Crystal & Symmetry & Functional & Formation energy [eV atom⁻¹] \\
\hline
ScSiSe3 & R-3 & rev-vdW-DF2 & -1.07 \\